First-principles data

Compound; Symmetry; Functional; Mass density [g/cm³]
FeSbO2; R-3m; r2SCAN+U; 6.32
Ga2La5; Ibam; DFT (r2SCAN); 6.51